Computed values

Q: What does r²SCAN give for a phosphorus-on-germanium substitution in GeLaSeY (R3m) (site fraction 1/7)?
A: The density of states within about 0.4 eV of the Fermi level is 0.177 states/eV per atom.

Task: estimate the r²SCAN result for a hafnium-on-titanium substitution (3-fold site) in C5Ti4W4 (R3m) (site fraction 1/8).
Answer: lattice constant a 6.053 Å, lattice constant c 14.80 Å, mean distance from the doped site to its 3 nearest neighbours 2.210 Å and change in volume per atom 1.210 %

Q: What does HSE06+D3(BJ) give for an antimony-on-sulfur substitution (site 1 of 4) in MoNb2S8V (P-6m2) (Sb doping level: 3.12%)?
A: The density of states within about 0.4 eV of the Fermi level is 0.182 states/eV per atom, the spin polarisation near the Fermi level is -20.46 %, the net spin moment of the cell is 7.528 μB and the largest spin moment on one atom is 1.062 μB.

Q: What does PET-MAD-S 1.6 (machine-learned potential) give for a neutral tellurium-on-tin antisite defect (next to 6 Te) in HfS2SnTe2 (P3m1) (supercell size: 36 atoms, reference: pure elements) (remark: doubtful: it includes the strain energy of another functional's geometry)?
A: The formation energy is 1.1 eV.

Task: estimate the PBEsol result for TlMnCl3 (Pnma).
Answer: net magnetic moment 1.0 μB/atom

Q: What does r²SCAN give for CaMg5Pt6(010) surface (Cmmm) (6.4 Å thick)?
A: The surface energy is 1.5 J/m2.

Task: estimate the GW (G0W0 from HSE06) result for alpha-O6SrTa2.
Answer: calculated widest gap near the Fermi level 5.274 eV and calculated gap between filled and empty levels 5.274 eV
In experiments on O6SrTa2 (Pnma), the band gap is 4.4 eV (orthorhombic).

Task: estimate the rev-vdW-DF2 result for a (111)-oriented slab of Sn3Y (ca. 11 Å thick) (remark: doubtful).
Answer: density of states within about 0.2 eV of the Fermi level 0.631 states/eV per atom

Q: What does vdW-DF-C09 give for Sc4ZnZr(110) surface (P4/mmm) (6.8 Å thick) (remark: doubtful: it includes the strain energy of another functional's geometry)?
A: The surface energy is 1.6 J/m2.

Task: estimate the MACE-MPA-0 (machine-learned potential) result for a molybdenum-on-chromium substitution in Cr4GaW (F-43m) (site fraction 1/16).
Answer: substitution energy 0.8 eV

Q: What does optB88-vdW give for W3Si5Ge (C2)?
A: The volume is 14 Å³/atom.

Task: estimate the HSE06 result for a lead-on-indium substitution in As3Ga3InP (R3m) (site fraction 1/4).
Answer: calculated gap between filled and empty levels 0.000 eV

Task: estimate the LDA result for a silicon-on-gallium substitution in BaGaMg (P4/nmm) (site fraction 1/8) (remark: doubtful: it includes the strain energy of another functional's geometry).
Answer: substitution energy -0.3 eV

Q: What does SOGGA give for a neutral nickel-on-manganese antisite defect in MnNi2Zn (Fm-3m) (periodic cell with 32 atoms)?
A: The density of states within about 0.4 eV of the Fermi level is 0.635 states/eV per atom, the spin polarisation near the Fermi level is -22.06 %, the net spin moment of the cell is 31.46 μB and the largest spin moment on one atom is 3.371 μB.

Task: estimate the SevenNet-0+D3(BJ) (machine-learned potential) result for chalcopyrite CuGaSe2(110) surface (4.0 Å thick).
Answer: surface energy 0.5 J/m2

Q: What does r²SCAN give for a (001)-oriented slab of Se2Ti (approx. thickness 8 Å, S instead of the outermost Se)?
A: The electron affinity is 5.6 eV.